Calculated properties

## KLiNb2O6 [R3m], -0.8% biaxial strain in the (0001) plane
DFT-PBE results
CBM effective mass: 1.80 m0

## InAlO3 [R-3c]
DFT-PBEsol results
CBM effective mass: 0.28 m0

## Ca3SnI8 [P3m1], +0.5% biaxial strain in the (0001) plane
rev-vdW-DF2 results
CBM effective mass: 0.41 m0

## Sn3SSe5, 2D slab
revPBE results
remark: doubtful
CBM effective mass: 0.35 m0

## tetragonal gamma-lithium metaaluminate
DFT-PBE results
CBM effective mass: 0.46 m0

## HfZrSn2S8 [P3m1], -0.8% biaxial strain in the (0001) plane
DFT (LDA) results
CBM effective mass: 0.53 m0

## AlPb2TaO6 [Pmm2]
DFT-r2SCAN results
remark: doubtful
CBM effective mass: 0.46 m0

## ordered GeS0.5Se1.5 [C2], -1.2% biaxial strain in the (001) plane
DFT-r2SCAN results
CBM effective mass: 0.76 m0